Crystal  System  Method  Remark  Result
a-HfO2 (6.7 OH/nm²)  reaction C8H17S* + H* → OctSH at a full inhibitor layer of 1-octanethiol (bound by OctSH + OH* → C8H17S* + H2O; 4.2 per nm²), 1.19 nm² supercell  transition-state theory on HSE06-D3(BJ)//r²SCAN+rVV10  r2SCAN+rVV10 missed its lab check on layers' densities and losses; one patch of a glass that a learned potential made  Arrhenius activation energy of the forward reaction (250 °C) 0.54 eV; log10 of the rate constant of the forward reaction in s⁻¹ (250 °C) 8.2; log10 of the reverse rate constant in s⁻¹ (250 °C) 5.3; Arrhenius activation energy of desorption of the gaseous product (250 °C) 1.33 eV; log10 of the rate constant of desorption of the gaseous product in s⁻¹ (250 °C) 7.2
bare Cu(111)  reaction C8H20NSi* → CH2* + C7H18NSi* at a full inhibitor layer of butyl(dimethylamino)dimethylsilane (bound by SiMe2(nBu)(NMe2) → SiC8H20N* + ½ H2; 1.3 per nm²), 1.48 nm² cell  transition-state theory on r²SCAN+rVV10  this method missed its lab check on layers' densities and losses; an unconfirmed saddle; other bonds change too; the saddle may be that of another motion; with estimated vibrations  Arrhenius activation energy of the forward reaction (250 °C) 1.69 eV; log10 of the prefactor of the forward reaction in s⁻¹ (250 °C) 13.5; log10 of the rate constant of the forward reaction in s⁻¹ (250 °C) -2.8; log10 of the forward rate per site in s⁻¹, ignoring the reverse reaction (250 °C) -2.8